| Crystal | Symmetry | Case | Method | Remark | Result |
|---|---|---|---|---|---|
| bare Ru(0001) | - | band of the Hf-Cl stretch of Cl bonded to Hf (one mode per cell) at the reacting site after the step HfCl4 → HfCl3* + Cl*, 1.0 nm² cell | rev-vdW-DF2 | the product may have lower forms | mean length of the stretching bonds 2.336 Å |
| cubic CoSi | P2₁3, cubic | randomly distributed Co vacancies, 12.0 per 100 lattice sites, or 24% of the Co sites | GGA-PBEsol | - | density of states at the Fermi level 0.35 states/(eV atom) |
| freestanding (101̄0)-oriented film of wurtzite GaN (P63mc, 6 cation layers thick) | - | 2×1 cell, with 3 H2O taken up on each face per 33 Å² cell | r²SCAN on r²SCAN+rVV10 geometries | not checked against measurements | energy relative to the bulk wurtzite (P63mc) phase and free H2O at 0 K -160.4 meV per cation |
| non-crystalline SiO₂ carrying 4.1 OH per nm² of surface | - | Cl atom (in ClHSi; bonded to Si) of the adsorbed product of the step O-H* + O-SiHCl2* → (O)2SiHCl* + HCl (earlier: SiHCl3 binds at O-H and loses Cl as HCl), coverage 0.69 per nm² | r²SCAN ΔSCF on r²SCAN+rVV10 geometries | its lab check passed, but had no case like this; one small patch, and a learned potential made the glass; the surface is metastable, as it has a lower form; the product may have lower forms | core-level Cl 2p3/2 binding energy (from the vacuum level of the adsorbate-free surface, calibrated to one measured line) 205.98 eV |
| clean Ge(001)-2x1 | - | reaction GeH4(g) → GeH3* + H* (dissociative adsorption) at the two atoms of one dimer (bare Ge and bare Ge), 2.56 nm² cell | r²SCAN+rVV10 | this method missed its lab check on barriers | activation barrier (from the adsorbed state) 0.62 eV; transition-state energy (relative to the separated reactants) 0.22 eV; reverse barrier 1.85 eV; overall barrier (largest rise from any state to a later one) 0.62 eV |
| OH⁻-induced splitting of the Si–N bond of the water-solvated silicon nitride cluster Si(NHSiH₃)₂(NH₂)-NH₂ | - | 3 further explicit waters, etchant at 1 mol/L, associative path | ωB97M-V/SMD//B3LYP-D4 | this method missed its lab check; the change with temperature is unreliable; ωB97M-V's Si-N barriers are far below those from measured etch rates | Gibbs energy barrier at 80 °C (largest rise from the reactants or any minimum reached first) 70.2 kJ/mol; log10 of the Eyring rate per bond in s⁻¹ (80 °C, 1 mol/L of etchant) 2.5 |
| surface reaction cyclo[CH(O)CH₂CHCHCHCHCH₂CH](ads) → cyclo[C(O)CH₂CHCHCHCHCH₂CH](ads) + H(ads) on Cu(111) | - | - | optB88-vdW//rev-vdW-DF2 | not checked against measurements | reaction energy (each species adsorbed separately) -0.29 eV |
| Si(100)-(2×1), with one H on each dimer atom | - | ordered monolayer of the alkene C14H28 (Si-H* + R-CH=CH2 → Si-CH2CH2R*, R = dodecyl), 3.38 molecules per nm², 2 per cell | optB88-vdW on rev-vdW-DF2 geometries | not checked against measurements | reaction energy per molecule (from the uncoated surface and the gas, negative if favourable) -2.81 eV |
| gaseous TiCl3(NEtMe) | - | name: trichloro(ethylmethylamido)titanium | binary-encounter-Bethe (BEB) theory on Hartree-Fock orbitals with an ωB97M-V threshold | not checked against measurements; Hartree-Fock's electronic state may differ from DFT's | peak total electron-impact ionization cross section 21.5 Å²; electron energy at the peak of the ionization cross section 76 eV |
| Sm-doped m-HfO₂ (P21/c), 6.25 cat% Sm, with 1.56% compensating O vacancies | - | stress-free, one quasi-random Hf30Sm2O63 cell | DFT-LDA | - | mean static permittivity (at fixed strain) 17.3; lowest principal static permittivity (at fixed strain) 14.5; middle principal static permittivity (at fixed strain) 17.8; highest principal static permittivity (at fixed strain) 19.6 |
| the aqueous equilibrium [NbO(OH)3(H2O)2] + H2O2 ⇌ [NbO(O2)(OH)(H2O)3] + H2O | - | ligand, in any protonation state: peroxide | r²SCAN-D4/SMD//B3LYP-D4 with no outer waters | not checked against measurements, and ωB97M-V/SMD's mean absolute error on binding constants is 8.1 log units | log10 of the equilibrium constant at 25 °C 4.6 |
| gaseous AlCl2(hmds) | - | hmds: bis(trimethylsilyl)amido | PBE0-D3(BJ) | - | Al-Cl distance (centre to ligand) 2.090 Å; Al-N distance (centre to ligand) 1.769 Å; intrinsic atomic orbital charge on the central Al 1.09 e; Bader charge on the central Al 2.43 e |
| Cl atom loss from gaseous WCl₄(OH) to form WCl₃(OH) | - | - | r²SCAN-D4//ωB97X-D3(BJ) | not checked against measurements | bond dissociation energy at 0 K 3.39 eV |
| gaseous MoSF2 | - | name: difluorosulfidomolybdenum | ωB97X-D3(BJ) | - | Hirshfeld charge on the Mo atom 0.74 e; Hirshfeld charge on the S atom -0.20 e; Hirshfeld charge on each F atom -0.27 e; Hirshfeld spin population on the Mo atom 1.99; Hirshfeld spin population on the S atom -0.15; Hirshfeld spin population on each F atom 0.08 |
| cubic CoSi₂ | Fm3̄m, cubic | fluorite-type structure, in tension along [210], other stresses relaxed | r²SCAN | past the first instability in r2SCAN | true tensile stress (at 27.5% tensile strain) 31.3 GPa; true tensile stress (at 30% tensile strain) 32.3 GPa; true tensile stress (at 32.5% tensile strain) 33.0 GPa; true tensile stress (at 35% tensile strain) 33.2 GPa; true tensile stress (at 37.5% tensile strain) 33.0 GPa; true tensile stress (at 40% tensile strain) 32.3 GPa |
| gas-phase dissociative ionization e⁻ + SnMe2Br2 → SnMeBr2 + CH3⁺ + 2 e⁻ | - | - | CCSD(T)//ωB97X-D3(BJ) | not checked against measurements | thermochemical threshold energy at 0 K 12.70 eV |
| adsorbed cyclo-CH₂CH₂CH₂CH₂CH₂ on the (110) surface of tungsten | - | - | rev-vdW-DF2 | - | longest C-C bond length within the adsorbate 1.54 Å |
| gas-phase dissociative ionization e⁻ + ZnMe(OMe) → ZnMe + OCH3⁺ (rearranged) + 2 e⁻ | - | - | CCSD(T)//ωB97X-D3(BJ) | not checked against measurements | thermochemical threshold energy at 0 K 11.04 eV |
| TiNI* → TiN* + I* on the N/Ti-terminated TiN(100) surface | - | - | r²SCAN+rVV10//rev-vdW-DF2 | the same calculation in rev-vdW-DF2 missed its lab check; no saddle was found on the path | energy of the proposed path's top above the adsorbed reactant 1.23 eV |
| amorphous HfO2 with 6.7 OH per nm² | - | reaction [C2H5O]* + HfI4 → I* + [C2H5O]HfI3 at a full inhibitor layer of ethanol (bound by EtOH + OH* → C2H5O* + H2O; 5.9 per nm²), less one molecule per cell,, 1.19 nm² cell, gas at 10 Pa | transition-state theory on ωB97M-V//r²SCAN+rVV10 | not checked against measurements; in the adsorbed product the ligand only bridges to the surface; one patch of a glass that a learned potential made; with estimated vibrations | Arrhenius activation energy of desorption of the gaseous product (250 °C) 1.08 eV; log10 of the rate constant of desorption of the gaseous product in s⁻¹ (250 °C) 9.7 |
| single-layer MoS₂ with an amorphous Al₂O₃ overlayer | - | O atom (bonded to 3 Al at 1.74 to 1.87 Å; 6.4 Å into the amorphous Al2O3 from the interface) in a stack | HSE06 ΔSCF on HSE06+D3(BJ) geometries | atoms' shifts narrowly missed their lab check; one small model of the interface | core-level O 1s binding-energy shift (relative to the mean line inside the amorphous Al2O3) 0.19 eV |
| amorphous In-Ga-Zn oxide (In:Ga:Zn = 1:4:1) | - | O atom (bonded to 1 In, 1 Ga and 2 Zn; 3.78 Å from the defect) at interstitial H (charge -1; as a hydroxyl; nearest metals Ga at 2.4 Å, Zn at 2.6 Å, In at 2.8 Å, In at 2.9 Å and Ga at 3.2 Å) | HSE06 on r²SCAN geometries | such values missed their lab check; a learned potential made the glass; metals trap two of the electrons, and in HSE06 such forms are almost never as stable as charge +1 | quadrupole coupling C_Q of ¹⁷O -1.52 MHz |
| InGaZnO₄ in the amorphous phase | - | O atom (bonded to 1 In and 3 Zn; 3.17 Å from the defect) at interstitial H (charge -1; as H on metal; nearest metals Zn at 1.7 Å, Zn at 1.7 Å, Ga at 2.8 Å, Zn at 3.4 Å and Ga at 3.5 Å) | LAK on r²SCAN geometries | such values missed their lab check; a learned potential made the glass; usually not the lowest form at this charge; includes a lasting rearrangement of the glass | quadrupole coupling C_Q of ¹⁷O 1.50 MHz |
| amorphous multicomponent oxide with In, Ga and Zn cations in a mole ratio of 10:1:1 | - | In atom (bonded to 6 O at 2.13 to 2.43 Å), defect-free, quenched sample 2 | HSE06 on r²SCAN geometries | such values missed their lab check, which had only other elements; a learned potential made the glass | quadrupole coupling C_Q of ¹¹⁵In 226 MHz |